Calculated properties

| Crystal | Symmetry | Theory | Electrical resistivity at 300 K [μΩ cm] |
|---|---|---|---|
| Mg3Ag3Ga8 | Immm | r²SCAN | 18 |
| Sr2CuGeSi2 | Fmmm | GGA-PBEsol | 58 |
| Sc6Ni2Al | Immm | r²SCAN | 238 |
| V2ZnC MAX phase | - | r²SCAN | 57 |
| YAgBi2 | P4/nmm | GGA-PBEsol | 19 |
| MgAg3 | I4/mmm | r²SCAN | 3 |
| HoMgIn | P-62m | r²SCAN | 33 |
| cubic Laves phase ScAl2 | - | r²SCAN | 16 |
| Hf5N4 | P-3m1 | r²SCAN | 36 |
| Zr4SiC3 | P63/mmc | GGA-PBEsol | 25 |
| AlTi3N2 MAX phase | - | r²SCAN | 65 |
| Sc6Se2S | P21/c | GGA-PBEsol | 153 |